DFT results

NaPo [P6$_{3}$/mmc, no. 194]
functional: r2SCAN+rVV10
atomic volume: 34 Å³ per atom